compound; space group; case; functional; result
orthorhombic Ca2Zn5Ge; #63; -; phonons alone in r2SCAN, at 300 K; electronic mean free path ℓ at room temperature calculated with r²SCAN 4.0 nm
trigonal Ca2In2Te5; #164; -; rev-vdW-DF2; magnetic moment per atom 0.00 μ_B/atom
orthorhombic Mg6RhAg5; #71; -; r2SCAN meta-GGA; enthalpy of formation -0.26 eV/atom
Ti3Sn; Pm-3n; -; r2SCAN meta-GGA; "G-modulus 69 GPa; Young's modulus of elasticity 173 GPa"
orthorhombic Rb2P3; #69; -; r2SCAN+rVV10; "mass per unit volume 2.81 g/cc; energy relative to the most stable decomposition products -46 meV per atom; atomization energy per atom 3.03 eV/atom"
orthorhombic BaIn2Sb4; #62; -; r2SCAN meta-GGA; lattice thermal conductivity along the most conductive direction at room temperature (BTE, r2SCAN) 1.32 W/(m K)
monoclinic Be2Sn2As3P; #5; -; r2SCAN meta-GGA; high-frequency dielectric constant ε∞ (r2SCAN) 11.05
stannite Cu2ZnSiTe4; -; -; HSE06, with r2SCAN's spin-orbit correction; theoretical bandgap of the photodiode absorber 0.87 eV
cubic Co7Pd; #225; -; r2SCAN meta-GGA; "largest local moment 2.04 μB; magnetization 1.74 T; absolute DOS spin polarization at EF 66 %; energy advantage of parallel spin alignment over the best alternative arrangement 119 meV per magnetic atom"
monoclinic CaY2Te4; #10; -; AMSET without the carriers' screening of phonons (r2SCAN's bands fitted to HSE06's, with spin-orbit coupling); "μp at 600 K from AMSET 19 cm2/V·s; AMSET-calculated p-type power factor maximized over carrier concentration at 600 K 6.3 μW/(cm K²); thermoelectric power from AMSET for 10¹⁹ holes/cm³ at 600 K 311 uV/K; peak p-type ZT at 600 K with an assumed lattice thermal conductivity 0.27; hole mobility μh at 600 K along the second-highest-mobility axis (AMSET) 22 cm2/V·s; inverse hole lifetime due to polar phonons in the impurity-free crystal at 600 K 191.9 per ps"
TmAgS2; I41md; -; r2SCANh, of the electrons alone, at long wavelengths; "birefringence Δn 0.114; real part of the refractive index 2.533"
hexagonal RaCa2Y6O12; #174; -; r2SCAN meta-GGA; enthalpy of formation -3.59 eV/atom
CaTi2SnO6; Pmc21; -; r2SCAN meta-GGA; enthalpy of formation -2.94 eV/atom
CrF3; R-3c; -; HSE06 hybrid DFT; theoretical minimum direct band gap 5.31 eV
Ga2GeO5; P-1; (011) surface; r2SCAN meta-GGA; E_surf 1.11 J m⁻²
orthorhombic Pd2Te; #36; (131) slab; r2SCAN meta-GGA; E_surf 0.55 J m⁻²